First-principles data

Compound; Symmetry; System; Theory; Computed band gap [eV]
CdPbSe2; P4mm; at 1 GPa; DFT-LDA; 0.0
rhombohedral AlScN2; R3m; -; HSE06 hybrid DFT; 4.2